formula; symmetry; case; functional; remark; result
Ag2ZnSiS2Se2; Fmm2; on the lattice of Ag2CdSiS2Se2; DFT-PBEsol; -; calculated direct band gap 0.383 eV
orthorhombic WPt; Pmma; on the lattice of VPt; DFT (r2SCAN); doubtful: the average over energy may be far from the value at the Fermi level itself, and can even change the other way; electronic density of states near the Fermi level (within about 0.2 eV) 0.548 states/eV per atom
Mg2LaSc3Zr2O2; Fmmm; -; MACE-MPA-0 (machine-learned potential); -; average volume per atom 19.7 Å3/atom
monoclinic Pd2AuIn4; C2/m; +1.5% shear strain between [010] and [001]; DFT (r2SCAN); -; "electronic density of states near the Fermi level (within about 0.2 eV) 0.389 states/eV per atom; energy relative to the unstrained structure 0.518 meV atom⁻¹; shear stress τ 0.496 GPa"
orthorhombic ordered Sc0.5In0.5N; Pmmn; -; DFT-PBEsol; without LO-TO splitting; highest-frequency Γ mode without LO–TO splitting 568 cm-1
ZnAl2S4; P-42m; -; MACE-MPA-0 (machine-learned potential); -; E_f -1.01 eV per atom
orthorhombic ordered Mo0.25W0.75; Immm; +2% biaxial strain in the (010) plane; DFT-PBEsol; -; average volume per atom 16.0 Å3/atom
cubic PtMg2; Fm-3m; -; DFT (r2SCAN); doubtful; electronic density of states near the Fermi level (within about 0.4 eV) 0.307 states/eV per atom